Simulation summary

LiYMgF₆ (P312)
functional: r²SCAN
volume: 12 Å³/atom

PbZr₂SnSe₆ (R3̄)
functional: r²SCAN
volume: 31 Å³/atom